First-principles data

We ran r2SCAN+rVV10 on KNa2Mg2H7 (potassium sodium magnesium hydride) (I4/mmm, #139) and found that its formation energy is -0.32 eV/atom. When intermetallic Ca4PtIn (C2/c, #15) is calculated with r2SCAN, the permittivity at 633 nm (ε1) is -8.4 and the permittivity at 633 nm (ε2) is 12. We ran r2SCAN+U on Ba2CeSbO6 (C2/m) and found that its site moments (Ce) is 0.93 μB. We ran r2SCAN on Li2La3CmSb2O12 (P1) and found that its effective density of valence states at 300 K is 7.8e+20 per cm³, its distance to the next valence band of its spin is 0.02 eV and its distance to the valence top of the other spin is 0.52 eV. When lanthanum gallate (I4/mcm, #140) is calculated with r2SCAN, the mean Bader charge (La) is 2.16 e, the mean Bader charge (Ga) is 2.01 e and the mean Bader charge (O) is -1.39 e. When Ca2O2H2BrCl (P3m1, #156) is calculated with r2SCAN, the quadrupole coupling size (Cl) is 3.22 MHz and the highest NQR line (Cl) is 1.61 MHz. When NaCaP3O9 (P-1) is calculated with r2SCAN shifted to the HSE06 gap, the onset of direct absorption at 1 per μm is 8.20 eV, the calculated onset above band gap is 0.66 eV, the onset of direct absorption at 10 per μm is 9.30 eV, the direct absorption at 589 nm is 0.00 per μm and the efficiency of an ideal solar cell 0.5 μm thick by direct absorption is 0.0 %. When BaTaP (barium tantalum phosphide) (P4/nmm, #129) is calculated with r2SCAN+rVV10, the electrons per atom (filled shells, Ba 5p) is 6.0, the band centre from the Fermi level (filled shells, Ba 5p) is -14.13 eV, the electrons per atom (filled shells, Ta 5d) is 4.2, the band centre from the Fermi level (filled shells, Ta 5d) is -2.40 eV, the electrons per atom (filled shells, P 3p) is 4.2 and the band centre from the Fermi level (filled shells, P 3p) is -3.69 eV. We ran r2SCAN+rVV10 on K3HSe (Pm-3m, #221) and found that its energy above hull is 17 meV/atom, its cohesive energy is 2.44 eV/atom and its density is 2.48 g/cm³. We ran r2SCAN on Sc2Pd2Zn3 (C2/m) and found that its interband ε2 (0.5 eV) is 80, its interband ε2 (0.75 eV) is 52, its interband ε2 (1 eV) is 38, its interband ε2 (1.25 eV) is 30, its interband ε2 (1.5 eV) is 20 and its interband ε2 (2 eV) is 14. When LaAsO3 (R3m, #160) is calculated with r2SCAN, the bulk over shear modulus is 4.17, the longitudinal sound speed is 3.89 km/s, the transverse sound speed is 1.66 km/s, the mean sound speed is 1.87 km/s, the Debye temperature is 205 K and the minimum lattice thermal conductivity is 0.54 W/(m K). We ran HSE06 on C17H18FeO (P1, #1) and found that its calculated band gap is 3.37 eV.